DFT results

Within DFT (r2SCAN), AlB2-type tantalum diboride(0001) (slab: large) is found to have an OH adsorption energy (r2SCAN) of -1.76 eV, an OOH adsorption energy (r2SCAN) of 2.45 eV and a r²SCAN relative adsorption energy ΔΔE_ads(OH − OOH) of -4.208 eV.
LiLaO₂ (P2₁/c, monoclinic) was studied in a fit to the RPA's screening (on r2SCAN's bands), where its screening wave vector equals 1.39 Å⁻¹.
Sr5Rh14B10 (Fmmm) was studied in DFT (r2SCAN), where its E_f equals -0.63 eV/atom.
The (11-20) surface of ω-Zr (P6/mmm) was studied in DFT (r2SCAN), where its γ_surf equals 1.85 J m⁻². Experiment gives Zr (α (hcp), P63/mmc) a mean surface energy of 1.9 J/m².
Within hybrid DFT (HSE06), Hf₄GaN₂ (Cmcm, orthorhombic) is found to have a calculated band gap of 0.00 eV.
Mn₂Rh (I4/mmm, tetragonal) was studied in r2SCAN+rVV10, where its largest site-resolved magnetic moment equals 3.76 Bohr magnetons, its saturation magnetization equals 0.00 T, its absolute DOS spin polarization at EF equals 0.00 % and its ferromagnetic stabilization energy relative to the lowest competing magnetic order equals -298 meV per magnetic atom.
Ca2CuO2Cl2 (I4/mmm) (face: (0 0 1)) was studied in DFT (r2SCAN), where its {001} Wulff area fraction equals 78.3 %.
Within r2SCAN+U, Li₂Zn₂Mo₃O₁₂ (P1̄, triclinic) is found to have a calculated direct band gap of 3.89 eV and a calculated E_gap with SO coupling of 3.82 eV.
CdAlSbTe (R3m, rhombohedral) was studied in an optimally tuned hybrid (PBE-based), where its tuned short-range Hartree–Fock exchange fraction equals 28.9 % and its mean-square spread of the Wannier orbital chosen for optimal tuning equals 4.01 Å².
CuHg2GaTe4 (I-42m) was studied in HSE06+D3, where its E_f equals -0.26 eV/atom.
silver bismuth ditelluride (AgBiTe₂) (R3̄m, rhombohedral) was studied in r2SCAN+rVV10, where its bulk modulus B equals 56 GPa.
Within r2SCAN+rVV10, Hf₃Sn (I4/mmm, tetragonal) is found to have a net spin moment of 0.00 μB/atom.
Within DFT (r2SCAN), Ca₂Co₃O₈(110) (C2/m, monoclinic) is found to have an ionization energy of 5.02 eV.
Within r2SCANh, TlGa31O48 (P1) is found to have an E_f of -1.98 eV/atom.
vacancy-ordered double perovskite cesium hexaiodohafnate was studied in DFT (r2SCAN), where its bulk modulus B equals 10 GPa.
LaNi₂Al₅(103) (Immm, orthorhombic) was studied in the study of adsorption in HSE06+D4 (starting from r2SCAN's structures), where its HSE06-D4 adsorption energy of COOH equals -1.92 eV, its adsorption energy of COOH relative to that of HCOO at the HSE06-D4 level equals 0.92 eV and its HSE06-D4 adsorption energy of HCOO equals -2.84 eV.